Calculated properties

When BaBS3 in P1 is calculated with r²SCAN, the shear elastic modulus is 12 GPa and the Young's modulus is 32 GPa.
We ran r²SCAN+rVV10 on BiSc3S6 in P21/m and found that its shear elastic modulus is 38 GPa and its Young's modulus is 99 GPa.